{"compound": "MgH4ZnO4", "system": "neutral O vacancy (2-fold site) in a sheet, 20-atom cell", "method": "PBE", "remark": "doubtful", "valence band maximum below the vacuum level [eV]": 4.1}